Pa(BH4)4 [I-42m], species: H2, start: crystal; r2SCAN+rVV10 (remark: the crystal is unstable); decomposition energy per H$_{2}$ released: 0.07 eV per molecule